First-principles data

Crystal; Case; Theory; Remark; Size of the quadrupole coupling C_Q of ¹⁷O (mean over 32 sites) [MHz]; Size of the quadrupole coupling C_Q of ¹⁷O (lowest of 32 sites) [MHz]; Size of the quadrupole coupling C_Q of ¹⁷O (highest of 32 sites) [MHz]; Scatter (1σ) of the size of the quadrupole coupling C_Q of ¹⁷O (over 32 sites) [MHz]; Size of the quadrupole coupling C_Q of ¹⁷O (mean over the 11 sites where it's bonded to 2 Ga and 1 Zn) [MHz]; Size of the quadrupole coupling C_Q of ¹⁷O (mean over the 13 sites where it's bonded to 3 Ga) [MHz]
amorphous gallium-zinc oxide (2:1 Ga:Zn); O atom (of those within 4 Å) whose 1s level changes most at an O vacancy (charge 0); HSE06 on r2SCAN geometries; "such values missed their lab check; a learned potential made the glass; some sites include a lasting rearrangement of the glass"; 5.11; 2.17; 7.18; 1.11; 5.49; 5.39